Calculations on the product complex of the gas-phase protolysis YCp3 + HI → YCp2I + CpH (total electron spin 0) with ωB97X-D3(BJ) yield an Y-C internuclear distance for the bond broken in going from reactants to products of 2.85 Å, a Mayer bond index of the Y-C bond that the reaction cleaves of 0.32, a H-I internuclear distance for the bond broken in going from reactants to products of 3.19 Å, a Mayer bond index of the H-I bond that the reaction cleaves of 0.00, an Y–I distance (bond formed in the reaction) of 2.87 Å and a MBO(Y–I) for the bond formed during the reaction of 0.92.